With r²SCAN, we obtain for substitutional Hg on the Ti site (Hg$_{\mathrm{Ti}}$) in antiferrodistortive SrTiO$_3$ (charge -2, atom: Sr with 12 O at 2.59 to 3.02 Å, 3.3 Å from the defect) a ground-state Bader charge of Sr of 1.62 e and a Sr Bader charge variation ΔQ with respect to the perfect lattice of -0.01 e.
Calculations on an extra Sr atom in amorphous AlN (charge 0, mean over cells' lowest sites) with r²SCAN (remark: a learned potential made the glass) yield a net Bader charge of Sr of 1.46 e and a spin moment of the whole cell (N↑ − N↓) of 0.0 μB.
With r2SCAN+rVV10, we obtain for one Sr atom on free-standing monolayer 1T-PtS2 with two S vacancies, one in each face and as close as they can be (where it lands) a net Bader charge of Sr of 1.55 e, a Hirshfeld spin population of Sr, N↑ − N↓ of 0.00 μB, a spin moment of the whole cell (N↑ − N↓) of 0.0 μB, a shortest Sr-S distance of 2.83 angstrom and a shortest Sr-Pt distance of 2.90 angstrom.
With r²SCAN, we obtain for the Sr-vacancy pair (Sr$_{\mathrm{Hf}}$–V$_{\mathrm{O}}$) in m-HfO$_2$ (charge -2, on the O site with 3 Hf at 2.04 to 2.14 Å, atom: Sr with 6 O at 2.28 to 2.56 Å, part of the defect) (remark: the vacancy's electrons may be shared out unevenly) a ground-state Bader charge of Sr of 1.51 e.